an O vacancy in amorphous In-Zn oxide (In:Zn = 5:1), 174-atom sample no. 1 / HISS + transition-state theory with r2SCAN prefactors (remark: a learned potential made the glass; not checked against measurements) / log10 of the defect diffusion coefficient in cm²/s at 100 °C, with the Fermi level at the CBM and trapping at charge 0: -17.5 / log10 of the defect diffusion coefficient in cm²/s at 200 °C, with the Fermi level at the CBM and trapping at charge 0: -14.1 / log10 of the defect diffusion coefficient in cm²/s at 300 °C, with the Fermi level at the CBM and trapping at charge 0: -11.9 / log10 of the defect diffusion coefficient in cm²/s at 400 °C, with the Fermi level at the CBM and trapping at charge 0: -10.4